- α-cristobalite SiO₂(101) with 4.9 Q³ silanols/nm², O atom (in C4H11O2Si; bonded to C and Si; accepting an H bond from O) of the adsorbed product of the step O-Si(nPr)(OMe)2* + H2O → O-Si(nPr)(OH)(OMe)* + MeOH (earlier: Si(nPr)(OMe)3 binds at O-H and loses OMe as MeOH), coverage 0.61 per nm²: r²SCAN ΔSCF on r²SCAN+rVV10 geometries (remark: its lab check passed, but had no case like this; the product may have lower forms) core-level O 1s binding energy (from the vacuum level of the adsorbate-free surface, calibrated to one measured line) 538.10 eV, core-level O 1s binding-energy shift (relative to the substrate's own line) 0.13 eV, initial-state part of the O 1s shift (relative to the substrate's own line) 0.08 eV, final-state (screening) part of the O 1s shift (relative to the substrate's own line) 0.05 eV
- amorphous InGaZnO₄ with 6.9 OH groups/nm², surface O atom (bonded to Zn and 2 Ga, and to In of the adsorbate; 0.5 Å below the adsorbate-free surface's top heavy atom) beside the adsorbed product of the step O-In(acac)2* + H2O → O-In(OH)(acac)* + Hacac (earlier: In(acac)3 binds at O-H and loses acac as Hacac), coverage 0.86 per nm²: HSE06 ΔSCF on r²SCAN+rVV10 geometries (remark: its lab check passed, but had no case like this; one small patch, and a learned potential made the glass; the surface is metastable, as it has a lower form; the product may have lower forms) core-level O 1s binding energy (from the vacuum level of the adsorbate-free surface, calibrated to one measured line) 535.54 eV, core-level O 1s binding-energy shift (relative to the substrate's own line) 1.01 eV
- Mo(110), with half a layer of O in threefold hollows (2×1), O atom (in C5HF6O2; bonded to C, and to 3 Mo of the surface; one of 2 alike) of reacted hexafluoroacetylacetone (enol) (split into C5HF6O2 (on Mo) and H (on O)), coverage 0.89 per nm²: RPBE ΔSCF on r²SCAN+rVV10 geometries (remark: its lab check passed, but had no case like this; other products may be lower) core-level O 1s binding energy (from the Fermi level, calibrated to one measured line) 532.07 eV
- bare (010) surface of NiSi (space group Pnma, b < a and b < c), O atom (bonded to 2 Si of the surface) of reacted NO (split into N (on Ni and Si) and O (on Si)), coverage 0.89 per nm²: RPBE ΔSCF on r²SCAN+rVV10 geometries (remark: its lab check passed, but had no case like this; the thin slab distorts; the surface is metastable, as it has a lower form; other products may be lower) core-level O 1s binding energy (from the Fermi level, calibrated to one measured line) 530.40 eV
- hydroxylated monoclinic HfO2(-111), with 2.3 terminal OH and 2.3 bridging OH per nm², O atom (in C2H7HfO3; bonded to C and Hf, and to Hf of the surface; one of 2 alike) of the adsorbed product of the step O-Hf(OMe)3* + H2O → O-Hf(OH)(OMe)2* + MeOH (earlier: Hf(OMe)4 monomer binds at O-H and loses OMe as MeOH), coverage 0.76 per nm²: HSE06 ΔSCF on r²SCAN+rVV10 geometries (remark: its lab check passed, but had no case like this; the product may have lower forms) core-level O 1s binding energy (from the vacuum level of the adsorbate-free surface, calibrated to one measured line) 536.94 eV, core-level O 1s binding-energy shift (relative to the substrate's own line) 1.74 eV
- clean Ir(111), O atom (bonded to H and C, and to Ir of the surface; donating an H bond to O) of intact adsorbed acetylacetone (enol), coverage 0.98 per nm²: PBEsol ΔSCF on r²SCAN+rVV10 geometries (remark: its lab check passed, but had no case like this) core-level O 1s binding energy (from the Fermi level, calibrated to one measured line) 532.14 eV
- bare (110)-oriented surface of rutile-structured SnO₂, surface O atom (bonded to 3 Sn, and to Mo of the adsorbate; 1.5 Å below the adsorbate-free surface's top heavy atom) beside the adsorbed product of the step MoO2Cl2 → MoO2Cl* + Cl*, coverage 0.78 per nm²: HSE06 ΔSCF on r²SCAN+rVV10 geometries (remark: its lab check passed, but had no case like this; the product may have lower forms) core-level O 1s binding energy (from the vacuum level of the adsorbate-free surface, calibrated to one measured line) 537.27 eV, core-level O 1s binding-energy shift (relative to the substrate's own line) 0.26 eV
- Ru(0001), with a quarter layer of O in hcp hollows (2×2), surface O atom (bonded to 2 Ru, and to C of the adsorbate; 0.5 Å above the adsorbate-free surface's top heavy atom) beside intact adsorbed hexafluorobutadiene, coverage 0.99 per nm²: PBEsol ΔSCF on r²SCAN+rVV10 geometries (remark: its lab check passed, but had no case like this; at best metastable, as a reacted form is lower; a bond of the surface opens) core-level O 1s binding energy (from the Fermi level, calibrated to one measured line) 531.37 eV
- (OH + H)/Ge(100)-(2×1) (one pair per dimer, all OH on one side of the row), surface O atom (bonded to H and Ge; level with the surface's top heavy atom; one of 4 alike): HSE06 ΔSCF on r²SCAN+rVV10 geometries core-level O 1s binding energy (from the vacuum level, calibrated to one measured line) 536.06 eV
- (0001) surface of 4H-SiC with every top-layer Si atom terminated by a single OH, surface O atom (bonded to H and Si; accepting an H bond from O, donating an H bond to O; level with the surface's top heavy atom; one of 12 alike): PBEsol ΔSCF on r²SCAN+rVV10 geometries (remark: an idealized termination) core-level O 1s binding energy (from the vacuum level, calibrated to one measured line) 536.77 eV
- bare TiN (100) substrate, O atom (bonded to Ti of the surface; one of 3 alike) of reacted O3 (split into 3 × O (on Ti)), coverage 0.86 per nm²: PBEsol ΔSCF on r²SCAN+rVV10 geometries (remark: its lab check passed, but had no case like this; other products may be lower) core-level O 1s binding energy (from the Fermi level, calibrated to one measured line) 528.83 eV
- clean α-Al₂O₃(0001) surface, surface O atom (bonded to 3 Al, and to Si of the adsorbate; 0.1 Å below the adsorbate-free surface's top heavy atom; one of 2 alike) beside reacted trisilylamine (split into H8NSi3 (on Al and O) and H (on Al)), coverage 0.73 per nm²: PBEsol ΔSCF on r²SCAN+rVV10 geometries (remark: its lab check passed, but had no case like this; other products may be lower) core-level O 1s binding energy (from the vacuum level of the adsorbate-free surface, calibrated to one measured line) 536.47 eV, core-level O 1s binding-energy shift (relative to the substrate's own line) 1.00 eV
- Si0.5Ge0.5(100)-(2×1), with one H on each dimer atom, O atom (in O3Ru; bonded to Ru; one of 2 alike) of reacted RuO4 (split into O3Ru (on Ge and Si) and O (on Si)), coverage 0.82 per nm²: HSE06 ΔSCF on r²SCAN+rVV10 geometries (remark: its lab check passed, but had no case like this; one random arrangement of the alloy; other products may be lower; less sure, as electrons probably drifted into a level that the hole pulls down) core-level O 1s binding energy (from the vacuum level of the adsorbate-free surface, calibrated to one measured line) 535.06 eV
- monoclinic ZrO₂(010) sandwiched between TiN(001) electrodes with an excess of 5.5 O atoms/nm², O atom (bonded to 1 Al at 1.85 Å and 3 Zr at 2.27 to 2.29 Å; bonded to the added Al; 4.4 Å into the monoclinic ZrO2(010) from the electrode's outer plane) at Al on Zr's site (3.4 Å into the monoclinic ZrO2(010) from the electrode's outer plane) in a stack: LAK ΔSCF on r²SCAN geometries (remark: atoms' shifts narrowly missed their lab check; one small model of the interface; includes a wider rearrangement of the stack; atoms move off their sites; the oxide's binding energies are probably too high) core-level O 1s binding energy (from the Fermi level, calibrated to one measured line) 530.94 eV
- amorphous HfO2 between TiN(001) electrodes with 5.2 more O per nm², O atom (bonded to 3 Hf at 1.98 to 2.31 Å; 4.9 Å from the defect's centre; 4.4 Å into the amorphous HfO2 from the electrode's outer plane) at an O vacancy (4.2 Å into the amorphous HfO2 from the electrode's outer plane) in a stack: LAK ΔSCF on r²SCAN geometries (remark: atoms' shifts narrowly missed their lab check; one small model of the interface; the stack has a lower, rebuilt form; includes a wider rearrangement of the stack; the oxide's binding energies are probably too high) core-level O 1s binding energy (from the Fermi level, calibrated to one measured line) 530.60 eV
- bare Si(100), with buckled dimers (p(2×2)), O atom (bonded to C, and to Si of the surface) of intact adsorbed HCHO, coverage 0.85 per nm²: r²SCAN ΔSCF on r²SCAN+rVV10 geometries core-level O 1s binding energy (from the vacuum level of the adsorbate-free surface, calibrated to one measured line) 536.19 eV
- fluorinated hexagonal La2O3(0001), with 15.0 F per nm²: PBEsol ΔSCF on r²SCAN+rVV10 geometries (remark: its lab check passed, but had no case like this; one of several forms of this termination; the surface is metastable, as it has a lower form; the substrate's O line converged slowly) core-level O 1s binding energy (interior line, about 6 Å deep, from the vacuum level, calibrated to one measured line) 534.60 eV
- all-amorphous HfO₂-on-In₃GaZn₂O₈ stack, mean line of the regular O atoms inside the amorphous HfO2 in a stack: r²SCAN ΔSCF on HSE06 geometries (remark: one small model of the interface; includes this model's interface dipole) core-level O 1s binding energy (from the valence band maximum of amorphous In3GaZn2O8, calibrated to one measured line) 528.54 eV
- TiN(001)–amorphous SiO₂–TiN(001) junction with O added at an areal density of 1.7 nm⁻², O atom (bonded to 2 Si at 1.60 to 1.63 Å with an angle of 135°; 3.6 Å into the amorphous SiO2 from the electrode's outer plane) in a stack: r²SCAN ΔSCF (remark: atoms' shifts narrowly missed their lab check; one small model of the interface; the oxide's binding energies are probably too high) core-level O 1s binding energy (from the Fermi level, calibrated to one measured line) 532.97 eV
- clean Cu(111), O atom (in C3H9GeO3; bonded to C and Ge, and to Cu of the surface; one of 2 alike) of reacted Ge(OMe)4 (split into C3H9GeO3 (on Cu) and CH3O (on Cu)), coverage 1.14 per nm²: RPBE ΔSCF on r²SCAN+rVV10 geometries (remark: its lab check passed, but had no case like this; other products may be lower) core-level O 1s binding energy (from the Fermi level, calibrated to one measured line) 531.37 eV
- bare RuAl (110) substrate, O atom (bonded to Al and 2 Ru of the surface) of reacted N2O (split into N2 (on Ru) and O (on Al and Ru)), coverage 1.00 per nm²: RPBE ΔSCF on r²SCAN+rVV10 geometries (remark: its lab check passed, but had no case like this; other products may be lower) core-level O 1s binding energy (from the Fermi level, calibrated to one measured line) 529.92 eV